Simulation summary

| Crystal | Space group | Case | Theory | Remark | Result |
|---|---|---|---|---|---|
| Al3N2Sb | I-4m2 | - | PBEsol | - | volume per atom 15.6 Å³/atom |
| Y2C3N6 | C2/m | biaxially strained by -3% in the (001) plane | HSE06 | - | distance from C to its farthest first-shell neighbor 1.238 Å; relative change in the (001) interplanar spacing 1.107 % |
| MgMoN2 | P6_3/mmc | -1% [0001] uniaxial strain | r2SCAN | without LO-TO splitting | highest phonon wavenumber at q = 0 (without LO–TO splitting) 802 cm⁻¹ |
| Nb4CN3 | Pmm2 | - | MACE-MPA-0 (machine-learned potential) | - | Hill-averaged shear modulus GH 138.5 GPa; Young's modulus E in the Hill approximation 367.2 GPa; Hill-averaged Poisson ratio 0.326; longitudinal sound velocity vl (polycrystalline) 8.209 km s⁻¹; shear sound speed (polycrystalline) 4.170 km s⁻¹; Debye temperature from elastic constants 623.8 K |
| LiZnPO4 | I-4 | - | r2SCAN | - | electron effective mass m* 0.54 m₀ |
| La2PtTe | R-3m | - | PBEsol | - | Debye temperature from elastic constants 190.3 K |
| MgAg2SiS4 | P-42m | - | PBEsol | - | volume per atom 21.1 Å³/atom |
| Fe5Al4Si | P4/mmm | (110)-plane biaxial strain: +3%, cell clamped out of plane | optB86b-vdW | - | density of states within about 0.2 eV of the Fermi energy 1.094 states/eV per atom; DOS spin polarization near EF -61.95 %; max. atomic spin moment ms 0.791 Bohr magnetons |
| Y2Pt2Au | Immm | - | r2SCAN | - | density 11.95 g/cm3; ⟨dNN⟩ 2.809 Å; a-axis length 4.159 Å; b-axis length 6.512 Å; length of lattice vector c 7.847 Å; average nearest-neighbor distance at the 4-coordinate Au site 2.831 Å |
| Pd2InGa | P4/mmm | - | r²SCAN-L | - | theoretical band gap 0.00 eV |
| TiNbRu3Ag | Amm2 | - | MACE-MPA-0 (machine-learned potential) | - | softest optical mode frequency at q = 0 (negative if unstable) 84.38 cm⁻¹ |
| Ga5P4Sb | R3m | under an applied pressure of 4.5 GPa | PBEsol | - | softest optical mode frequency at q = 0 (negative if unstable) 35.76 cm⁻¹ |